Simulation summary

- Ba-Zn-In compound BaZnIn3 (I4mm, tetragonal): r2SCAN volume per atom 27 Å3/atom
- Sc-Hf-Zr compound ScHfZr6 (P-6m2, hexagonal), Ta_Zr defect (site 1 of 2), substituted fraction x = 1/18: HSE06 energy of substitution 0.6 eV